{"formula": "GaAl3O6", "sg": "R3, no. 146", "case": "neutral missing aluminum atom (VAl) (site 3 of 3), 40-atom cell, from the pure elements", "xc": "PBE+D3(BJ)", "remark": "doubtful: it includes the strain energy of another functional's geometry", "formation energy [eV]": 12.39}
{"formula": "TaN", "sg": "P-62m, no. 189", "case": "neutral missing nitrogen atom (VN), 36-atom cell, Ta-rich", "xc": "MACE-MPA-0 (machine-learned potential)", "formation energy [eV]": 0.18}
{"formula": "2H-MoTe2", "case": "neutral missing tellurium atom (VTe), 24-atom cell, Mo-rich", "xc": "MACE-MPA-0 (machine-learned potential)", "remark": "doubtful: it includes the strain energy of another functional's geometry", "formation energy [eV]": 1.77}
{"formula": "TaNbAl6", "sg": "C2/m", "case": "neutral Ta-on-Al antisite (next to 8 Al, 2 Nb and 2 Ta), 24-atom cell, from the pure elements", "xc": "GGA-PBEsol", "formation energy [eV]": 1.26}
{"formula": "Mo4S7Se", "sg": "P3m1, no. 156", "case": "neutral missing molybdenum atom (VMo) (site 1 of 4), 48-atom cell, from the pure elements", "xc": "SevenNet-0+D3(BJ) (machine-learned potential)", "formation energy [eV]": 5.92}
{"formula": "WGeSi", "sg": "P4/nmm, no. 129", "case": "neutral missing germanium atom (VGe), 24-atom cell, from the pure elements", "xc": "GGA-PBEsol", "formation energy [eV]": 1.69}
{"formula": "BaZnBO3F", "sg": "P-6, no. 174", "case": "neutral missing oxygen atom (VO), 28-atom cell, from the pure elements", "xc": "SevenNet-0 (machine-learned potential)", "formation energy [eV]": 5.43}
{"formula": "In6PAs5", "sg": "P3m1, no. 156", "case": "neutral missing arsenic atom (VAs) (site 4 of 5), 36-atom cell, from the pure elements", "xc": "PET-OMat-S (machine-learned potential)", "formation energy [eV]": 2.12}